Relaxed structures from a DFT study of As on Se's site at the Se core of the 30° Shockley partial in ZnSe (F-43m)

They can include metastable forms and reference structures, such as a clean host or a free molecule. Learned potentials proposed many of the starting structures, and made any amorphous part.

The defect in the dipole's cell (AsSe287Zn288, charge +3), relaxed in r2SCAN:
576
Lattice="21.4935 -19.6491 0.9503 20.2659 19.6491 -1.1305 0 0 16.0278" pbc="T T T"
Zn 27.237 10.235 -0.555
Se 11.012 9.397 -0.507
Se 27.228 12.67 -0.535
Zn 24.963 6.961 -0.419
Se 17.994 9.394 -0.371
Se 24.937 9.403 -0.447
Zn 13.337 10.203 -0.419
Zn 20.307 10.208 -0.38
Se 13.355 12.673 -0.425
Se 20.308 12.664 -0.367
Zn 15.683 13.472 -0.361
Zn 22.619 13.485 -0.417
Se 22.657 15.941 -0.355
Zn 15.79 3.679 -0.259
Zn 22.735 3.68 -0.257
Se 15.71 6.131 -0.35
Se 22.669 6.126 -0.345
Zn 18.026 6.939 -0.33
Zn 18.065 16.765 -0.277
Se 20.444 2.852 -0.223
Se 18.309 -0.412 -0.05
Se 25.243 -0.43 -0.059
Zn 13.683 0.425 -0.072
Zn 20.606 0.406 -0.069
Zn 27.489 0.459 -0.089
Se 11.391 -0.413 -0.007
Se 16.14 -3.674 0.131
Se 23.112 -3.688 0.102
Zn 18.445 -2.862 0.083
Zn 25.425 -2.889 0.133
Se 30.202 -3.626 0.24
Zn 11.498 -2.865 0.191
Se 27.865 -6.952 0.27
Zn 30.184 -6.126 0.342
Zn 9.274 -6.175 0.422
Se 9.234 -3.749 0.372
Zn 32.552 -2.909 0.577
Se 37.228 -3.712 0.658
Zn 4.696 -2.85 0.666
Se 4.823 -0.398 0.74
Se 39.69 -0.422 0.813
Se 32.772 -0.414 0.851
Zn 2.537 0.436 0.921
Zn 37.407 0.426 0.857
Se 37.595 2.873 1.052
Zn 5.173 3.642 1.221
Zn 33.088 3.797 1.194
Se 33.072 6.214 1.255
Zn 30.742 0.669 1.403
Se 30.761 3.035 1.446
Zn 28.417 7.025 1.442
Se 28.408 9.454 1.44
Zn 7.529 6.912 1.459
Zn 26.064 13.487 1.475
Se 9.954 2.832 1.573
Se 12.208 6.131 1.583
Se 26.137 6.155 1.581
Zn 14.531 6.939 1.642
Se 14.51 9.399 1.592
Se 21.467 9.392 1.621
Zn 16.831 10.205 1.631
Zn 23.771 10.215 1.562
Se 16.843 12.666 1.64
Se 23.762 12.663 1.578
Zn 19.162 13.482 1.644
Zn 12.269 3.675 1.675
Zn 26.167 3.719 1.663
Se 19.194 6.124 1.681
Zn 21.5 6.943 1.657
Se 19.216 15.942 1.711
Zn 21.535 16.775 1.668
Se 8.02 -0.555 1.783
Se 16.962 2.86 1.764
Se 23.902 2.852 1.755
Zn 19.27 3.674 1.769
Se 21.775 -0.424 1.948
Se 28.709 -0.41 1.94
Zn 17.121 0.413 1.93
Zn 24.062 0.408 1.926
Se 14.816 -0.403 1.962
Zn 10.197 0.41 1.989
Se 24.294 -16.775 2.113
Zn 19.651 -15.938 2.136
Se 19.615 -3.68 2.095
Zn 14.953 -2.852 2.117
Zn 21.925 -2.876 2.092
Se 19.711 -13.489 2.207
Zn 22.033 -12.672 2.205
Se 22.047 -10.218 2.219
Zn 17.414 -9.384 2.239
Zn 24.371 -9.416 2.25
Se 24.356 -6.954 2.204
Se 17.374 -6.937 2.211
Zn 19.688 -6.132 2.178
Se 12.65 -3.667 2.215
Se 26.638 -3.682 2.158
Zn 28.959 -2.896 2.201
Se 26.689 -13.54 2.257
Zn 15.125 -12.63 2.279
Se 15.099 -10.192 2.306
Zn 26.677 -6.156 2.258
Zn 12.722 -6.114 2.294
Se 29.027 -10.261 2.354
Zn 10.451 -9.378 2.437
Zn 31.343 -9.427 2.432
Se 10.419 -6.939 2.442
Se 31.353 -6.945 2.366
Zn 8.091 -2.863 2.399
Zn 33.688 -6.169 2.524
Se 33.734 -3.69 2.583
Se 5.8 -3.72 2.655
Zn 36.085 -2.894 2.666
Se 36.24 -0.428 2.845
Zn 6.1 0.409 2.839
Zn 40.874 0.427 2.814
Se 1.412 -0.413 2.925
Zn 33.992 0.466 2.876
Zn 36.485 3.725 3.068
Se 6.345 2.838 3.244
Se 34.163 2.892 3.174
Zn 31.911 7.034 3.268
Se 29.596 6.236 3.432
Zn 8.712 3.609 3.517
Zn 29.56 3.826 3.463
Se 8.695 6.085 3.487
Se 11.014 9.398 3.501
Zn 27.235 10.253 3.452
Se 27.219 12.692 3.471
Zn 11.017 6.924 3.571
Zn 24.962 6.968 3.588
Se 17.994 9.393 3.637
Se 24.937 9.411 3.56
Zn 13.339 10.203 3.588
Zn 20.307 10.21 3.627
Se 13.358 12.673 3.582
Se 20.313 12.666 3.642
Zn 15.687 13.474 3.645
Zn 22.624 13.492 3.594
Se 13.458 2.861 3.709
Se 27.34 2.887 3.67
Zn 22.733 3.681 3.75
Se 15.705 6.128 3.658
Se 22.669 6.128 3.662
Zn 18.021 6.938 3.678
Se 22.668 15.948 3.66
Zn 18.075 16.767 3.725
Se 20.441 2.851 3.784
Zn 15.775 3.674 3.75
Se 18.293 -0.413 3.944
Se 25.245 -0.43 3.946
Zn 20.594 0.404 3.932
Zn 27.49 0.462 3.917
Se 11.331 -0.41 4.034
Zn 13.632 0.418 3.951
Se 20.8 -16.774 4.125
Zn 23.135 -15.95 4.123
Se 16.122 -3.671 4.124
Se 23.115 -3.689 4.108
Zn 18.431 -2.863 4.084
Zn 25.427 -2.888 4.139
Se 23.193 -13.497 4.202
Zn 18.571 -12.66 4.218
Se 18.57 -10.211 4.236
Zn 20.887 -9.402 4.221
Se 20.86 -6.948 4.184
Zn 16.201 -6.12 4.21
Zn 23.177 -6.148 4.198
Se 30.203 -3.626 4.248
Zn 11.48 -2.855 4.217
Se 16.253 -13.481 4.269
Zn 25.526 -12.698 4.251
Se 25.541 -10.234 4.258
Zn 13.935 -9.372 4.311
Zn 27.867 -9.431 4.344
Se 27.866 -6.952 4.277
Se 13.89 -6.929 4.291
Zn 30.185 -6.125 4.35
Se 11.621 -10.183 4.423
Zn 9.25 -6.11 4.45
Se 9.186 -3.666 4.441
Zn 32.553 -2.909 4.584
Se 37.236 -3.71 4.663
Zn 4.718 -2.87 4.695
Se 4.888 -0.413 4.807
Se 39.71 -0.42 4.804
Se 32.772 -0.414 4.858
Zn 2.59 0.428 4.93
Zn 37.424 0.425 4.856
Se 37.601 2.872 5.056
Zn 5.146 3.683 5.224
Zn 33.088 3.796 5.195
Se 33.073 6.213 5.248
Zn 30.742 0.669 5.408
Se 30.761 3.034 5.449
Zn 28.416 7.026 5.446
Se 28.406 9.455 5.442
Zn 7.53 6.913 5.474
Zn 26.065 13.484 5.496
Se 9.923 2.816 5.578
Se 12.2 6.117 5.593
Se 26.136 6.155 5.586
Zn 14.521 6.931 5.65
Se 14.506 9.393 5.599
Se 21.465 9.392 5.628
Zn 16.827 10.202 5.637
Zn 23.77 10.215 5.571
Se 16.842 12.663 5.647
Se 23.761 12.664 5.59
Zn 12.245 3.656 5.684
Zn 26.166 3.719 5.668
Se 19.191 6.122 5.688
Zn 21.497 6.942 5.663
Zn 19.161 13.482 5.65
Se 19.215 15.941 5.718
Zn 21.534 16.779 5.68
Se 16.957 2.857 5.77
Se 23.903 2.851 5.759
Zn 19.265 3.672 5.776
Se 21.775 -0.425 5.945
Se 28.709 -0.41 5.946
Zn 17.119 0.411 5.93
Zn 24.061 0.407 5.929
Se 14.814 -0.407 5.963
Zn 10.127 0.389 6.011
Se 24.29 -16.775 6.122
Zn 19.66 -15.942 6.138
Se 19.614 -3.682 6.092
Zn 14.948 -2.855 6.12
Zn 21.924 -2.877 6.094
Se 19.715 -13.492 6.212
Zn 22.038 -12.675 6.208
Se 22.049 -10.22 6.224
Zn 17.415 -9.386 6.241
Se 24.357 -6.955 6.211
Se 17.374 -6.938 6.208
Zn 19.687 -6.134 6.181
Se 12.645 -3.673 6.224
Se 26.638 -3.682 6.165
Zn 28.96 -2.896 6.208
Se 26.682 -13.51 6.265
Zn 15.126 -12.632 6.281
Se 15.1 -10.194 6.301
Zn 24.373 -9.418 6.255
Zn 26.677 -6.155 6.265
Zn 12.721 -6.12 6.298
Se 29.028 -10.26 6.365
Zn 10.448 -9.376 6.433
Zn 31.344 -9.429 6.441
Se 10.415 -6.937 6.439
Se 31.354 -6.946 6.373
Zn 33.689 -6.17 6.53
Zn 8.093 -2.863 6.509
Se 33.736 -3.691 6.588
Se 5.806 -3.724 6.693
Zn 36.087 -2.894 6.668
Se 36.245 -0.427 6.843
Zn 40.883 0.424 6.811
Se 1.418 -0.41 6.926
Zn 5.994 0.449 6.859
Zn 33.996 0.467 6.879
Se 8.156 -0.531 6.983
Zn 36.486 3.725 7.07
Se 6.296 2.866 7.247
Se 34.162 2.894 7.177
Zn 31.914 7.014 7.265
Se 29.595 6.23 7.434
Zn 8.676 3.575 7.522
Zn 29.559 3.82 7.468
Se 8.689 6.061 7.499
Se 11.01 9.387 7.509
Zn 27.235 10.235 7.461
Se 27.225 12.671 7.483
Zn 11.007 6.911 7.58
Zn 24.961 6.962 7.594
Se 17.99 9.39 7.643
Se 24.936 9.403 7.566
Zn 13.334 10.196 7.595
Zn 20.303 10.207 7.634
Se 13.354 12.667 7.588
Se 20.307 12.663 7.649
Zn 15.683 13.47 7.65
Zn 22.617 13.488 7.604
Se 13.454 2.847 7.715
Se 27.338 2.884 7.675
Se 15.7 6.123 7.665
Se 22.668 6.125 7.667
Zn 18.017 6.935 7.684
Se 22.656 15.944 7.674
Zn 18.067 16.766 7.727
Se 20.444 2.849 7.787
Zn 15.769 3.67 7.757
Zn 22.734 3.679 7.755
Se 18.307 -0.416 7.937
Zn 20.604 0.403 7.933
Zn 27.488 0.459 7.923
Se 25.242 -0.431 7.951
Zn 13.673 0.405 7.974
Se 20.796 -16.774 8.134
Zn 23.128 -15.949 8.13
Se 16.135 -3.679 8.117
Se 23.112 -3.69 8.112
Zn 18.44 -2.866 8.084
Zn 25.425 -2.889 8.145
Se 11.391 -0.427 8.092
Se 23.189 -13.496 8.21
Zn 18.571 -12.661 8.221
Se 18.568 -10.211 8.241
Zn 20.886 -9.403 8.225
Se 20.857 -6.948 8.189
Zn 16.208 -6.128 8.21
Zn 23.175 -6.15 8.204
Se 16.251 -13.481 8.273
Zn 25.519 -12.691 8.265
Se 25.538 -10.228 8.269
Zn 13.94 -9.387 8.312
Se 13.9 -6.945 8.284
Se 27.866 -6.95 8.285
Se 30.203 -3.625 8.254
Zn 11.507 -2.862 8.251
Se 11.628 -10.206 8.407
Zn 27.866 -9.427 8.351
Zn 30.185 -6.125 8.356
Zn 9.27 -6.17 8.481
Se 9.233 -3.739 8.515
Zn 32.554 -2.908 8.589
Se 37.23 -3.713 8.668
Zn 4.702 -2.867 8.72
Se 39.702 -0.421 8.799
Se 4.825 -0.409 8.862
Se 32.774 -0.413 8.862
Zn 37.418 0.425 8.858
Zn 2.547 0.432 8.96
Se 37.595 2.872 9.063
Zn 5.126 3.684 9.248
Zn 33.088 3.793 9.201
Se 33.07 6.21 9.255
Zn 30.742 0.666 9.412
Se 28.408 9.434 9.449
Se 30.76 3.032 9.455
Zn 7.523 6.912 9.476
Zn 28.414 7.007 9.453
Zn 26.063 13.455 9.502
Se 9.898 2.752 9.595
Se 12.188 6.092 9.599
Se 26.133 6.146 9.593
Se 14.499 9.382 9.606
Se 21.462 9.388 9.634
Zn 16.82 10.195 9.644
Zn 23.767 10.205 9.577
Se 23.756 12.652 9.597
Zn 12.228 3.625 9.688
Zn 26.165 3.711 9.675
Se 19.193 6.123 9.692
Zn 14.511 6.918 9.656
Zn 21.499 6.939 9.669
Se 16.833 12.657 9.653
Zn 19.151 13.475 9.656
Se 19.195 15.935 9.725
Zn 21.509 16.771 9.684
Se 23.901 2.847 9.766
Se 16.969 2.858 9.771
Zn 19.274 3.674 9.78
Zn 17.168 0.415 9.935
Zn 24.061 0.404 9.937
Se 14.882 -0.42 9.961
Se 21.774 -0.426 9.953
Se 28.708 -0.411 9.952
Se 24.271 -16.771 10.139
Zn 19.652 -15.939 10.143
Se 19.614 -3.681 10.099
Zn 14.991 -2.868 10.126
Zn 21.924 -2.878 10.101
Zn 10.221 0.355 10.124
Se 19.711 -13.49 10.219
Zn 22.034 -12.673 10.214
Se 22.046 -10.218 10.232
Zn 17.413 -9.387 10.247
Se 24.355 -6.954 10.219
Se 17.373 -6.939 10.216
Zn 19.687 -6.134 10.187
Se 12.703 -3.712 10.22
Se 26.636 -3.681 10.172
Zn 28.958 -2.897 10.214
Se 26.674 -13.51 10.28
Zn 15.124 -12.635 10.287
Se 15.098 -10.197 10.31
Zn 24.37 -9.417 10.266
Zn 12.748 -6.156 10.302
Zn 26.675 -6.155 10.272
Se 29.025 -10.261 10.37
Zn 10.467 -9.45 10.432
Zn 31.341 -9.43 10.445
Se 10.46 -7.023 10.429
Se 31.353 -6.947 10.379
Zn 33.687 -6.171 10.536
Se 33.733 -3.692 10.595
Zn 8.113 -3.02 10.58
Se 5.792 -3.752 10.704
Zn 36.083 -2.894 10.675
Se 36.242 -0.427 10.849
Zn 40.837 0.429 10.821
Se 1.363 -0.416 10.939
Zn 5.873 0.43 10.912
Zn 33.993 0.468 10.887
Zn 36.482 3.726 11.078
Se 8.071 -0.608 11.239
Se 34.159 2.894 11.187
Se 6.305 2.839 11.255
Zn 31.917 7.005 11.28
Se 29.595 6.224 11.445
Zn 8.696 3.586 11.539
Zn 29.559 3.815 11.477
Se 8.686 6.065 11.499
Se 11.009 9.388 11.513
Zn 27.233 10.214 11.467
Se 27.227 12.646 11.487
Zn 11.008 6.913 11.582
Zn 24.96 6.953 11.601
Se 17.988 9.39 11.65
Se 24.932 9.393 11.573
Zn 13.333 10.197 11.6
Zn 20.301 10.201 11.64
Se 13.352 12.668 11.595
Zn 22.607 13.47 11.609
Se 13.478 2.855 11.714
Se 27.337 2.881 11.684
Se 15.707 6.129 11.669
Se 22.667 6.122 11.674
Zn 18.022 6.936 11.689
Se 20.297 12.655 11.655
Zn 15.68 13.469 11.657
Se 22.624 15.923 11.676
Zn 18.058 16.765 11.737
Se 20.445 2.849 11.795
Zn 15.789 3.679 11.756
Zn 22.735 3.677 11.763
Zn 20.611 0.404 11.946
Zn 27.488 0.457 11.931
Se 11.523 -0.468 12.05
Se 18.316 -0.414 11.959
Se 25.241 -0.432 11.959
Zn 13.77 0.425 11.959
Se 20.783 -16.773 12.144
Zn 23.113 -15.941 12.14
Se 16.147 -3.681 12.139
Se 23.111 -3.689 12.121
Zn 18.45 -2.864 12.097
Se 23.184 -13.491 12.221
Zn 18.567 -12.659 12.229
Zn 20.883 -9.401 12.234
Se 20.855 -6.947 12.198
Zn 16.213 -6.13 12.223
Zn 23.173 -6.148 12.212
Zn 11.565 -2.919 12.237
Zn 25.424 -2.889 12.153
Se 16.248 -13.48 12.283
Zn 25.518 -12.695 12.281
Se 18.564 -10.21 12.25
Se 25.537 -10.231 12.279
Zn 13.94 -9.393 12.325
Se 13.907 -6.951 12.307
Se 27.865 -6.951 12.291
Se 30.202 -3.626 12.261
Se 11.631 -10.218 12.434
Zn 27.864 -9.43 12.358
Zn 30.184 -6.126 12.362
Zn 9.302 -6.311 12.46
Se 9.341 -3.901 12.459
Zn 32.553 -2.909 12.597
Se 37.224 -3.714 12.677
Zn 4.664 -2.906 12.722
Se 39.688 -0.421 12.818
Se 4.68 -0.447 12.858
Se 32.774 -0.413 12.871
Zn 37.404 0.426 12.871
Zn 2.436 0.455 12.979
Se 37.59 2.873 13.072
Zn 33.087 3.794 13.214
Zn 5.146 3.659 13.258
Se 33.07 6.211 13.274
Zn 30.742 0.666 13.422
Se 30.759 3.032 13.466
Zn 7.525 6.907 13.484
Zn 28.415 7.008 13.463
Se 28.409 9.434 13.46
Zn 26.065 13.458 13.504
Se 9.98 2.843 13.583
Se 12.213 6.137 13.603
Se 26.134 6.147 13.602
Se 14.508 9.4 13.613
Se 21.463 9.388 13.641
Zn 23.769 10.204 13.584
Se 23.757 12.649 13.599
As 8.128 -0.605 13.748
Zn 12.292 3.685 13.691
Zn 26.166 3.712 13.684
Se 19.194 6.124 13.7
Zn 14.535 6.942 13.663
Zn 21.5 6.939 13.677
Zn 16.829 10.203 13.651
Se 16.835 12.663 13.661
Zn 19.153 13.476 13.665
Se 19.192 15.935 13.734
Zn 21.505 16.766 13.693
Se 23.901 2.848 13.775
Se 16.97 2.861 13.78
Zn 19.275 3.676 13.788
Zn 24.062 0.405 13.947
Se 14.877 -0.412 13.991
Se 21.775 -0.424 13.968
Se 28.707 -0.411 13.96
Zn 10.299 0.429 13.979
Zn 17.166 0.419 13.957
Se 24.268 -16.768 14.145
Se 19.615 -3.68 14.114
Zn 14.994 -2.861 14.142
Zn 21.926 -2.876 14.112
Zn 19.646 -15.937 14.153
Se 19.707 -13.488 14.228
Zn 22.03 -12.671 14.225
Se 22.045 -10.216 14.24
Se 24.354 -6.954 14.227
Se 17.373 -6.938 14.232
Zn 19.687 -6.132 14.198
Se 26.635 -3.681 14.179
Zn 28.958 -2.897 14.221
Se 26.678 -13.53 14.29
Zn 15.123 -12.633 14.299
Se 15.097 -10.195 14.326
Zn 17.413 -9.386 14.259
Zn 24.369 -9.417 14.274
Zn 26.675 -6.155 14.279
Zn 12.746 -6.146 14.318
Se 12.707 -3.702 14.253
Se 29.025 -10.265 14.376
Se 31.352 -6.948 14.386
Zn 8.116 -2.951 14.372
Zn 10.468 -9.445 14.461
Zn 31.341 -9.431 14.451
Se 10.461 -7.019 14.471
Zn 33.686 -6.171 14.544
Se 33.732 -3.692 14.603
Se 5.807 -3.755 14.685
Zn 36.082 -2.894 14.686
Zn 6.049 0.39 14.762
Zn 40.818 0.434 14.844
Se 36.24 -0.427 14.864
Zn 33.992 0.467 14.897
Se 1.341 -0.421 14.967
Zn 36.482 3.726 15.089
Se 34.159 2.894 15.197
Se 6.361 2.805 15.25
Zn 31.915 7.017 15.297
Zn 8.732 3.592 15.536
Zn 29.559 3.82 15.486
Se 8.697 6.073 15.505
Se 29.595 6.23 15.456
Zn 11.016 6.924 15.59
Se 13.474 2.866 15.726
Se 27.339 2.884 15.693
Se 20.784 -16.77 16.151
Zn 23.119 -15.942 16.151
Se 23.185 -13.492 16.228
Zn 18.567 -12.659 16.239
Zn 20.884 -9.4 16.243
Se 20.857 -6.946 16.207
Zn 16.209 -6.123 16.236
Zn 23.174 -6.147 16.22
Se 16.249 -13.479 16.292
Zn 25.521 -12.699 16.286
Se 18.566 -10.21 16.259
Se 25.539 -10.235 16.284
Zn 13.938 -9.382 16.339
Se 13.901 -6.939 16.326
Zn 27.865 -9.43 16.364
Se 11.629 -10.204 16.462
